We ran r2SCAN ΔSCF on r2SCAN+rVV10 geometries on an O atom (bonded to C, and to Ti of the surface; accepting an H bond from O) of intact adsorbed hexafluoroacetylacetone (enol) on bare anatase TiO2(101) (coverage 0.86 per nm²) (remark: not checked against measurements; at best metastable, as a reacted form is lower) and found that its core-level O 1s binding-energy shift (relative to O bonded to C in gaseous Hhfac) is -2.00 eV, its initial-state part of the O 1s shift (relative to O bonded to C in gaseous Hhfac) is -0.36 eV and its final-state (screening) part of the O 1s shift (relative to O bonded to C in gaseous Hhfac) is -1.64 eV. When an O atom (neighbours Ga at 1.82 Å (which has 4 O), Zn at 1.91 Å (4 O), Ga at 1.92 Å (5 O)) in amorphous Ga-Zn oxide (Ga:Zn = 5:1) (defect-free, quenched sample 4) is calculated with LAK ΔSCF on r2SCAN geometries (remark: not checked against measurements; a learned potential made the glass), the core-level O 1s binding-energy shift (relative to its element's mean in the defect-free film) is -0.46 eV. When an O atom (neighbours In at 1.99 Å (which has 4 O), In at 2.15 Å (5 O), In at 2.21 Å (5 O); 1.94 Å from the defect) at an O vacancy (charge +2; the missing O was bonded to 3 In; nearest metals In at 1.9 Å, In at 2.0 Å, In at 2.2 Å, In at 3.7 Å and In at 3.9 Å) in non-crystalline In-Zn oxide of metal composition In:Zn = 5:1 is calculated with LAK ΔSCF on r2SCAN geometries (remark: not checked against measurements; a learned potential made the glass; without the cell's charged background, about 0.2 eV higher per unit of positive charge), the core-level O 1s binding-energy shift (relative to its element's mean in the defect-free film) is 0.39 eV. When a Si dopant on a Ge site paired with a Si dopant on a Ge site (SiGe–SiGe) in hexagonal GeO$_{2}$ (charge 0, atom: O with 2 Si at 1.62 to 1.63 Å, 1.6 Å from the defect) is calculated with r2SCAN ΔSCF (remark: such values missed their lab check), the core-level O 1s binding-energy shift (relative to the perfect crystal) is 0.31 eV, the initial-state part of the O 1s shift (relative to the perfect crystal) is -0.46 eV and the final-state (screening) part of the O 1s shift (relative to the perfect crystal) is 0.77 eV.